Calculated properties

Formula, Symmetry, Case, Functional, Remark, Result, observed
NiScMg, "Cmcm, orthorhombic", -, HSE06, -, calculated Eg 0.00 eV, -
AlV, "R3̄m, rhombohedral", -, rSCAN, doubtful: it includes the strain energy of another functional's geometry, total-energy difference E − E_Cmmm 195.0 meV atom⁻¹, -
Ni₂RhSc, "P4/mmm, tetragonal", lattice parameters set to ScRhPt₂ values, HSE06, -, calculated Eg 0.00 eV, -
AgZrMg, "P4/nmm, tetragonal", -, PBEsol, -, bulk elastic modulus 74 GPa, -
AlGaCdSSe₃, "P1, triclinic", (001) in-plane biaxial strain of -2%, PBEsol, -, mean atomic volume 24.1 A^3/atom, -
InKCl₄, "I4₁/a, tetragonal", -, PBEsol, -, effective mass of electrons 0.56 mₑ, -
CsPS₃, "Immm, orthorhombic", -, MACE-MPA-0+D3(BJ) (machine-learned potential), -, heat of formation -0.82 eV per atom, -
ZrPbAg₂S₂Se₂, "C2, monoclinic", -, HSE06, doubtful: it relaxed to a cell whose proportions differ from the given one's by over 8%, heat of formation -0.71 eV per atom, -
Y₂N, "I4₁/amd, tetragonal", -, r2SCAN, without LO-TO splitting, maximum zone-center phonon frequency (no LO-TO splitting) 364 1/cm, -
CsKSb2SSe3, P1, -, r2SCAN, -, largest Cs–ligand distance in the first coordination shell 3.664 Å, -
LiNa₂BrI₂, "Cmcm, orthorhombic", -, AM05, doubtful, reciprocal of the direction-averaged inverse hole effective mass 0.875 mₑ, -
BiPdBaO₆, "P312, trigonal", -, r2SCAN, -, calculated Eg 0.00 eV, -
SnK₂Cl₂I₄, "C2/m, monoclinic", -, r2SCAN, -, reciprocal of the direction-averaged inverse hole effective mass 0.911 mₑ, -
NbTa₂MoC₄, "Pmmm, orthorhombic", -, LDA, -, "near-Fermi-level density of states (DOS, window half-width ≈ 0.2 eV) 0.400 states/eV per atom", -
B₄AsP₃, "Cm, monoclinic", -, AFQMC, -, cohesive energy (E_coh) 5.074 eV per atom, -
GaAgSe₂, "P4₂/m, tetragonal", -, r2SCAN, -, calculated density 4.462 g/cm³; mean nearest-neighbour distance 2.452 Å; unit cell dimension a 6.310 Å; unit-cell parameter c 6.271 Å; average nearest-neighbor distance around Ag (CN = 2) 2.495 Å, "GaAgSe2 (chalcopyrite, I-42d): density = 5.84 g/cm³ (X-ray)"